Simulation summary

formula & symmetry & functional & result \\
\hline
SiAs$_4$Se$_8$ & P-4, No. 81 & r²SCAN+rVV10 & formation energy -0.18 eV per atom \\
Ti$_4$Rh$_3$ & R-3, No. 148 & r²SCAN, from the Fermi surface & mean plasma frequency 2.88 eV \\
SrZnB$_2$O$_5$ & C2, No. 5 & DFT-HSE06 & calculated least direct gap 6.06 eV \\
Pt15GeB16 & Cm & DFT-r2SCAN & net magnetic moment 0.00 μB per atom \\